{"formula": "the reaction CHC(O)CO* → CHCO* + CO* on Ir(100)", "xc": "r2SCAN+rVV10//rev-vdW-DF2", "remark": "the same calculation in rev-vdW-DF2 missed its lab check", "activation barrier from the adsorbed reactant [eV]": 0.05}
{"formula": "the reaction Mo(acac)3* → Mo(acac)2* + acac* on Mo(110) precovered with 11.4 Si per nm²", "case": "1.75 nm² cell, acac: acetylacetonate", "xc": "r2SCAN+rVV10//rev-vdW-DF2", "remark": "the same calculation in rev-vdW-DF2 missed its lab check on clean surfaces' barriers; the barrier may be far too high, as the path may not begin at the reactant's lowest pose; the path may rise further; only an estimate, as no saddle converged", "activation barrier from the adsorbed reactant [eV]": 1.54, "energy of the transition state relative to the gas-phase reactant [eV]": -0.54}